Computed values

Calculations on the reaction CH3CH2I* → CH2CH2I* + H* on Ru(0001) precovered with 4.9 I per nm² (1.02 nm² cell) with rev-vdW-DF2 (remark: this method missed its lab check on clean surfaces' barriers; an adsorbed state may be short-lived) yield a reverse barrier referenced to the products adsorbed separately of 0.57 eV. Calculations on H–I bond scission in adsorbed HI to give adatoms on chlorine-precovered Rh(111) (7.0 Cl atoms/nm²) (slab cell with a surface area of 1.01 nm²) with r²SCAN+rVV10//rev-vdW-DF2 (remark: the same calculation in rev-vdW-DF2 missed its lab check on clean surfaces' barriers; the slab's lower magnetic state isn't used) yield a reverse barrier referenced to the products adsorbed separately of 1.19 eV.